Computed values

Crystal  Symmetry  Case  Method  Result
RbLiPbCl₆  P312  -  PET-MAD-S 1.6 (machine-learned potential)  bulk modulus B 14 GPa
NbMo3Se8  P-6m2  neutral Se vacancy (site 4 of 4), 36-atom cell, from the pure elements  rev-vdW-DF2  E_form 3.10 eV